crystal  space group  case  method  remark  principal value of A(⁹⁹Tc) smallest in magnitude [MHz]  middle-magnitude principal component of the technetium-99 hyperfine interaction [MHz]  largest-magnitude principal component of the technetium-99 hyperfine interaction [MHz]  core-polarization contribution to the ⁹⁹Tc isotropic hyperfine coupling [MHz]
β-Si3N4  P63/m, hexagonal  substitutional technetium impurity at the silicon site (Tc_Si), charge +2, spin 1/2, about Cs symmetry, nucleus: Tc with 4 N at 1.82 to 1.85 Å, part of the defect and with the most spin  HSE06  transition-metal guests' couplings missed their lab check; the orbital term is left out, and may be large  -42.0  -326  -399  -70.3